Computed values

[DFT-PBEsol] zinc blende aluminum phosphide, (110) slab, film 15.5 angstroms in thickness: mean distance to the nearest neighbour = 2.349 Å, distance between the film's outermost nuclei = 13.91 Å, shortest distance between two atoms = 2.321 Å
[DFT-PBE] CuAu-type NaBi: volume = 29.1 Å³ per atom
[DFT (LDA)] SnGe₃Si₂N₈ (space group Imm2, No. 44), neutral Sn antisite on the Si site, relative to the pure elements, supercell of 28 atoms (remark: doubtful: it includes the strain energy of another functional's geometry): formation energy = 3.47 eV
[DFT-r2SCAN] Na₃BSe₂S (space group Cc, No. 9) (remark: doubtful): hole mass (harmonic mean over directions) = 1.851 m_e
[DFT-HSE06] InGaAlP3 (space group Cm), neutral P vacancy (next to 1 Al, 1 Ga and 2 In), under +1.6% of biaxial strain in the (100) plane (on the ordered crystal's own axes), 36-atom cell (remark: doubtful): theoretical widest gap near the Fermi level = 1.037 eV, net spin moment of the cell = 0.500 μB, largest spin moment on one atom = 0.082 μB
[SevenNet-l3i5 (machine-learned potential)] BaSr₂HfTi₂O₉ (space group P3̄m1, No. 164): bulk modulus = 162 GPa
[PBE0@PBE] SiSe2 (space group I-42d), (110) surface, 10.0 Å film: theoretical band gap = 3.67 eV; vs measured: bulk SiSe2 (phase not stated): band gap 2.4 eV
[SCAN] Ag (space group Fm-3m), Au substituting for Ag, 1 in 27 (remark: doubtful): density of states within about 0.4 eV of the Fermi level = 0.273 states/eV per atom
[revPBE+D3(BJ)] Al₄Sb₃As (space group P4̄3m, No. 215), Si on the Al site, substitution level 1/16: substitution energy = 1.54 eV
[DFT-PBEsol] Cu12AlZnBi2 (space group P-6m2), Pb substituting for Bi, 16.7% Pb: density of states within about 0.4 eV of the Fermi level = 0.298 states/eV per atom
[SCAN] NbTaTi₂Si₄ (space group Pmmm, No. 47), neutral Ti-site vacancy (next to 8 Si and 4 Ta), 32 atoms/cell: density of states within about 0.4 eV of the Fermi level = 0.449 states/eV per atom
[AM05] ε-tantalum nitride (space group P6̄2m, No. 189), (101̄0) slab, film 16.4 angstroms in thickness: work function = 3.89 eV; vs measured: TaN (phase not stated): work function 4.3 eV (film, approximate, gate metal)
[DFT-PBE] silicon carbide (space group R3m, No. 160), P on the Si site, biaxial ε_∥ = -1% on (111), doping level 1/16: theoretical widest gap near the Fermi level = 1.260 eV, theoretical gap between filled and empty levels = 0.000 eV; vs measured: undoped SiC (6H): band gap 3.0 eV (approximate value)
[MEAM (force field)] CoNi6 (space group C2/m), (100) surface, 14.9 Å film: surface energy = 1.89 J/m²
[DFT-PBE] strontium titanate (space group Amm2, No. 38), neutral Sr-site vacancy, relative to the pure elements, supercell of 30 atoms: formation energy = 8.42 eV
[DFT-r2SCAN] NiCuSb₂ (space group P3̄m1, No. 164), (101̄0) slab, film 7.0 angstroms in thickness: density of states within about 0.2 eV of the Fermi level = 0.543 states/eV per atom
[DFT-PBEsol] Cs2LiVS4 (space group Fddd), (100) surface, 5.8 Å film: electron affinity = 3.62 eV
[DFT-r2SCAN] GST (space group Cm, No. 8), neutral Sb antisite on the Te site (site 2 of 5), 36 atoms/cell (remark: doubtful): net spin moment of the cell = 0.999 μB
[DFT-PBE] Pt₃PdSi₄ (space group Pm, No. 6): density of states within about 0.4 eV of the Fermi level = 0.256 states/eV per atom
[SCAN] SnSi₇C₈ (space group Cm, No. 8), In on the Si site (site 5 of 7), substitution level 1/14 (remark: doubtful): net spin moment of the cell = 0.336 μB, largest spin moment on one atom = 0.068 μB
[MACE-MPA-0 (machine-learned potential)] Ru₂PtNi (space group Cm, No. 8): lowest optical phonon at the zone centre (negative if imaginary) = 95.50 cm⁻¹
[PBE+D3(BJ)] gamma-GaSe (space group R3m), sheet, 3 layers: electron affinity = 4.07 eV; vs measured: GaSe (phase not stated): electron affinity 3.35 eV
[DFT-PBEsol] PtNi₃Al₄ (space group P4/mmm, No. 123): volume = 12.4 Å³ per atom
[r2SCAN+D3(BJ)] HfZr₂TiSe₈ (space group P2/m, No. 10), 2D slab, 2-layer: mean distance to the nearest neighbour = 2.627 Å, height between the outermost atoms = 9.347 Å, mean spacing of the layers = 6.165 Å
[DFT (LDA)] ZrTa₂C₃ (space group I4/mmm, No. 139), (001) slab, film 13.5 angstroms in thickness: work function = 3.83 eV
[DFT-PBEsol] galena (lead sulfide) (space group Fm3̄m, No. 225), (001) slab, film 15.0 angstroms in thickness: electron affinity = 3.69 eV; vs measured: PbS (Fm-3m): electron affinity 4.6 eV (300 K)
[SevenNet-0 (machine-learned potential)] In2GeSiO7 (space group Cm), H substituting for O (site 3 of 5), 1 in 21: substitution energy = 3.55 eV
[DFT-PBEsol] WCoB (space group Pnma, No. 62), (001) slab, film 13.1 angstroms in thickness: mean distance to the nearest neighbour = 2.147 Å, distance between the film's outermost nuclei = 11.83 Å, shortest distance between two atoms = 2.013 Å
[DFT (LDA)] face-centered cubic indium: lattice constant a = 4.606 Å, density = 7.806 g/cm³, mean distance to the nearest neighbour = 3.257 Å, shortest distance between two atoms = 3.257 Å; vs measured: In (distorted ccp, I4/mmm): density 7.31 g/cm³
[DFT (LDA)] Ga2AlSbAs2 (space group P3m1), (11-20) surface, 8.3 Å film: ionization energy = 4.99 eV
[rSCAN] PbCl2-type thorium disulfide (space group Pnma, No. 62), (001) slab, film 12.8 angstroms in thickness (remark: doubtful: it includes the strain energy of another functional's geometry): surface energy = 0.66 J/m²
[PET-OMat-S (machine-learned potential)] TiWRu₂ (space group P4/mmm, No. 123): formation energy = -0.27 eV per atom